Calculated properties

## Cs2O3(ClO4) (Imm2)
r2SCAN results
formation energy: -0.7 eV/atom